α-cristobalite SiO2(101) with a single-silanol density of 4.9 nm⁻², reaction Zn-O-H* + Sn(NMe2)4 → Zn-O-Sn(NMe2)3* + HNMe2 (next cycle's ligand exchange; following O-H* + ZnMe2 → O-ZnMe* + CH4 and then O-ZnMe* + H2O → O-Zn(OH)* + CH4; the grafted Zn is bonded to one O and one OH of the surface), in-plane supercell area of 1.63 nm² by rev-vdW-DF2//r2SCAN+rVV10 (remark: r2SCAN+rVV10 missed its lab check on barriers; the barrier may be largely the molecule's release from another site) → activation barrier (from the adsorbed state) 0.37 eV, transition-state energy (relative to the separated reactants) -1.35 eV, reverse barrier (from the adsorbed products) 0.46 eV, overall barrier (largest rise from any state to a later one, desorption included) 0.77 eV